formula, space group, functional, V/N [Å³ per atom]
monoclinic Bi₃SbS₂Se₂Te₂, Pm, HSE06+D3, 30
orthorhombic BiGaO₃ (bismuth gallium oxide), Pnma, PBEsol, 12
Ti3O4, Fmmm, r2SCAN, 10
cubic PdAl intermetallic, P2₁3, r2SCAN, 14